Computed values

compound  case  method  excess potential energy over the defect-free crystal at t = 257.9 fs [eV]
boron nitride (BN)  B recoil, hexagonal BN structure, bonded to 3 N, 192-atom cell at 0 K, at r2SCAN+rVV10's lattice, kicked along [0.37 -1 0.63 0.62], 58° from pointing at a bonded neighbour, on a line that passes 0.6 Å from the N atom 4.1 Å ahead, one trajectory after a recoil of 39.1 eV  r2SCAN molecular dynamics  22.10